Calculated properties

formula & case & functional & effective coordination number of V & mean bond length of V [Å] & effective coordination number of Zr & mean bond length of Zr [Å] & effective coordination number of O & mean bond length of O [Å] \\
\hline
monoclinic (P21/c) ZrO2 with V on 6.25% of the cation sites and N on 3.12% of the anion sites & stress-free, one quasi-random Zr30V2O62N2 cell & r²SCAN+rVV10 & 3.1 & 1.771 & 6.7 & 2.141 & 3.4 & 2.131 \\